With SG4, we obtain for Sn5GeSi3C (Cm) a calculated energy gap of 0.00 eV.